Calculated properties

PBEsol predicts that InB3N2As2 (R3m) has an energy of formation of 0.1 eV per atom.